DFT results

Cu5Pt3 [Cmmm, no. 65] by DFT-r2SCAN => mass per unit volume 14.35 g/cm^3, average distance from each atom to its closest neighbor 2.599 Å, lattice constant a 7.252 Å, b-axis lattice constant 7.603 Å, c 3.791 Å, average nearest-neighbor distance at the 12-coordinate Cu site 2.642 Å
C4H7BrINTe2 [Cc, no. 9], 6 GPa by DFT-r2SCAN => effective mass of electrons 1.57 m_0